Within HSE, Ce-doped polar orthorhombic (Pca2_1) ZrO2 with Ce on 12.5% of cation sites, the dopants filling adjacent cation planes normal to the polar phase's c axis in turn (σ = 0, Zr28Ce4O64 simulation cell, monodomain, direction 1 = longest axis, direction 3 = +P defined from the fluorite structure) (remark: not checked against measurements) is found to have a piezoelectric constant e33 of -1.42 C/m2, a piezoelectric constant e31 of -1.82 C/m2, a piezoelectric constant e32 of -1.93 C/m2, a piezoelectric constant e15 of -0.24 C/m2 and a piezoelectric constant e24 of 0.63 C/m2.
Within optB88-vdW//rev-vdW-DF2, Co(0001) with adsorbed PH (remark: the same calculation in rev-vdW-DF2 missed its lab check) is found to have a formation energy relative to PH3(g) and H2(g) of -1.42 eV.
Within r²SCAN+rVV10, an individual Au atom on an uncovered MgO(100) substrate (no chemical reaction with the support) (remark: this method missed its lab check) is found to have a binding energy relative to the free atom (positive = bound) of 1.34 eV.
Ta on Al's site in GaAl7N8 [Cm] (an ordered alloy, on the 4b site with 4 N neighbours at a mean 1.89 Å, with the pure elements as reservoirs) was studied in r²SCAN with HSE06 band edges (remark: not checked against measurements), where its midgap formation energy equals 2.41 eV and its energetically most favorable charge state, Fermi level halfway between VBM and CBM equals 2 e.
Within ωB97M(2)//PBE0-D3(BJ), the gas-phase reaction HfF4 + H2O → HfF3(OH) + HF (remark: not checked against measurements) is found to have a reaction enthalpy ΔH_r at T = 298 K of 38.9 kJ mol⁻¹.
the reaction Al(CH3CH(CH2)CH3)(iPr-amd)* → Al(iPr-amd)* + CH3CH(CH2)CH3* on Al/Co-terminated CoAl(110) (iPr-amd: N,N'-diisopropylacetamidinate) was studied in harmonic transition-state theory on r²SCAN+rVV10//rev-vdW-DF2 (remark: the same calculation in rev-vdW-DF2 missed its lab check on barriers; the slab's lower magnetic state isn't used), where its log10(k_1/s⁻¹), forward step, T = 200 °C equals 13.0, its log10(k_1/s⁻¹), forward step, T = 300 °C equals 13.1, its log10(k_1/s⁻¹), forward step, T = 400 °C equals 13.1 and its log10 of the reverse rate constant in s⁻¹ at 300 °C, per site at unit coverages equals 5.9.
Within r²SCAN, Pca21-phase HfO2 doped with 3.12% Gd and 3.12% Sc (cation-site basis) and containing 1.56% compensating O vacancies (O-site basis) (zero stress, single Hf30GdScO63 SQS, homogeneous polarization switching via the tetragonal phase) (remark: not checked against measurements) is found to have a ferroelectric switching energy barrier of 67.7 meV per formula unit, a ΔE between final and initial polarization states, E_final − E_initial, with dopants kept on their original sites of 11.6 meV per formula unit and a P_s along c (ΔP/2) of 48.2 μC/cm2.
Within transition-state theory with Eckart tunneling on CCSD(T)//ωB97X-D3(BJ), the protonolysis reaction SiH2Cl2(g) + HI(g) → SiHCl2I(g) + H2(g) (remark: the same calculation in ωB97M-V missed its lab check on rates; its basis overbinds saddles with such heavy atoms, so the barrier is probably too low) is found to have a log10 of the high-pressure-limit rate constant (cm³ molecule⁻¹ s⁻¹) at 100 °C of -36.3, a log10 of the high-pressure-limit rate constant (cm³ molecule⁻¹ s⁻¹) at 200 °C of -31.3, a log10 of the high-pressure-limit rate constant (cm³ molecule⁻¹ s⁻¹) at 300 °C of -28.1 and a log10 of the high-pressure-limit rate constant (cm³ molecule⁻¹ s⁻¹) at 400 °C of -25.7.
Within harmonic transition-state theory on rev-vdW-DF2, Mo(HF)(NH)F5* → Mo(NH)F5* + HF* on the Mo/N-terminated β-Mo2N(001) surface (remark: this method missed its lab check on barriers; only an estimate, as no saddle converged) is found to have a log10 of the reverse rate constant in s⁻¹ at 300 °C, per site at unit coverages of 9.4.
the Σ5 (310)[001] symmetric tilt grain boundary in fcc Cu (pulled along its normal at 0 K with the lateral lattice held, 40-site bicrystal 3.6 Å across at its narrowest with boundaries 12 Å apart) was studied in RPBE (remark: not checked against measurements), where its change in the ideal tensile strength from the perfect crystal's (that being pulled the same way in its smallest cell) equals -29.9 %.
Within HISS, regular O atom near the a-Al2O3/a-InGa3Zn2O8 interface (6.5 Å into the amorphous InGa3Zn2O8 from interface 2, total charge +1, reaction: O-H → H on another O, sought towards the channel's middle) (remark: one path at one site in one model; not checked against measurements) is found to have a reverse activation energy of 0.47 eV.
Within HSE06-D3(BJ)//r²SCAN+rVV10, the reaction SiHCl3 → SiHCl2* + Cl* (opening one of the surface's Si-Ge bonds) on Cl-covered Si0.5Ge0.5(100)-(2×1) in which both atoms of every dimer carry one Cl each (lateral cell area: 1.22 nm²) (remark: not checked against measurements; one random arrangement of the alloy) is found to have an adsorbed-product state energy with respect to the isolated reactants of 1.15 eV.
the IrBr⁻ + CO channel of dissociative attachment to IrBr(CO) in the gas phase was studied in r²SCAN-D4//ωB97X-D3(BJ) (remark: not checked against measurements; a ground state's spin is unsure), where its thermochemical threshold E_th(0 K) equals 0.87 eV.
Within transition-state theory on ωB97M-V//PBE0-D3(BJ) with Lindemann falloff, the gas-phase reaction Al(N(CH3)2)I2 → AlHI2 + CH3NCH2 (remark: this method missed its lab check on main-group rates; the saddle lies below the separated products) is found to have a log₁₀ of the unimolecular rate constant k_uni (s⁻¹) at 300 °C in 100 Pa of N2 of -1.7.
Within r²SCAN-D4//ωB97X-D3(BJ), the dissociation of gaseous AsBr into As and Br atoms (remark: not checked against measurements) is found to have a bond dissociation energy at 0 K of 2.81 eV.
the gas-phase dissociative ionization e⁻ + SiMe2(NHMe) → SiMe(NHMe)⁺ + CH3 + 2 e⁻ was studied in B2GP-PLYP-D3(BJ)//ωB97X-D3(BJ) (remark: not checked against measurements), where its thermochemical threshold E_th(0 K) equals 9.63 eV.